First-principles data

Calculations on lutetium sesquitelluride in P21/m with vdW-DF2 yield a formation energy of -1.30 eV per atom.

Calculations on MgY2Al7 in P-4m2 with r2SCAN+D3(BJ)-ATM yield a formation energy of -0.26 eV per atom.

Calculations on La2IBr5 in Cm with HSE06+D3(BJ) yield a formation energy of -2.41 eV per atom.

Calculations on SrCu3Ag2 in P6/mmm with MS2 (remark: doubtful: it includes the strain energy of another functional's geometry) yield a formation energy of -0.01 eV per atom.

With DFT (LDA), we obtain for RbScF2BrCl in I4/mmm a formation energy of -3.20 eV per atom.

Calculations on ordered PdSe0.75S1.25 in P3m1 with r2SCAN+D3(BJ) yield a formation energy of -0.32 eV per atom.

With DFT (LDA), we obtain for Re3SnS6Se2 in P3m1 (remark: doubtful: it includes the strain energy of another functional's geometry) a formation energy of -0.28 eV per atom.

With r2SCAN+rVV10, we obtain for Ca2MnO3 in Immm a formation energy of -2.82 eV per atom.